At the r2SCAN with HSE06 band edges + a polaron self-interaction correction level, Ca on Al's site in MgAl2O4 spinel in Fd-3m (in the growth that favours it most, with chemical potentials relative to the elements of -5.35 eV for Ca and -6.77 eV for Al) (remark: not converged with the cell's size; not checked against measurements) shows a defect formation energy at the valence band maximum (q = 0) of 3.09 eV. At the r2SCAN with HSE06 band edges level, a Sc substitutional on Al in cubic ordered In0.25Al0.75As in #215 (chemically ordered alloy, growth conditions giving the lowest formation energy, Δμ(Sc) = -3.19 eV, Δμ(Al) = -1.25 eV with respect to elemental Sc and Al) (remark: the defect may not keep this charge in a larger cell; not checked against measurements) shows a defect formation energy at the valence band maximum (q = -2) of 6.51 eV. According to r2SCAN with HSE06 band edges, Au in an interstitial position in cubic scandia in #206 (under the most favourable growth conditions for the dopant, Δμ_Au = 0 eV relative to the elemental phase) (remark: a lower state may be missing; not checked against measurements) has a defect formation energy at the valence band maximum (q = +2) of 1.20 eV, a defect formation energy at the valence band maximum (q = +1) of 2.82 eV, a defect formation energy at the valence band maximum (q = 0) of 6.94 eV, a defect formation energy at the valence band maximum (q = -1) of 10.34 eV and a midgap formation energy of 5.67 eV. According to HSE06, Co in an interstitial position in zircon-type hafnium orthosilicate (Δμi = 0 for all elements, relative to the elemental phases) (remark: a lower state may be missing; a hybrid suits this metal reservoir poorly; not checked against measurements) has a defect formation energy at the valence band maximum (q = -1) of 10.54 eV, a defect formation energy at the valence band maximum (q = -2) of 16.96 eV and a defect formation energy at the valence band maximum (q = -3) of 23.63 eV.